At the PBEsol on HSE06 geometries level, Sc incorporated on the Si sublattice complexed with vanadium incorporated on the Si sublattice in 4H-SiC (4H polytype, charge +1, spin 1/2, on the quasi-cubic site of Si and the quasi-cubic site of Si, about C1 symmetry, nucleus: V with 4 C at 1.83 to 1.93 Å, part of the defect, 5.13 Å from the atom with the most spin) (remark: transition-metal guests' couplings missed their lab check) shows an isotropic ⁵¹V hyperfine coupling a of 2.73 MHz and an axial ⁵¹V hyperfine coupling b (A∥ = a + 2b) of -0.26 MHz.